Within Meep, on r2SCAN with the gap of HSE06, Sc5Zr4TiCo5Ni5As10 (space group R3m) is found to have a wire-grid extinction ratio at 365 nm of 56.0 dB and a wire-grid transmittance at 365 nm of 59 %.